Simulation summary

Mg3Y4Ag (P4/mmm), -1% isotropic strain within the (110) plane; r2SCAN; lattice parameter a 3.747 Å; lattice parameter c 14.93 Å; density 4.249 g cm⁻³; mean nearest-neighbor separation 3.202 Å; shortest Ag nearest-neighbour distance 3.144 Å; d_max from Ag to its first coordination shell 3.179 Å
Co6PtNi (C2/m), -2.4% strain applied along the [100] axis; EAM (force field); atomic volume 11 Å^3/atom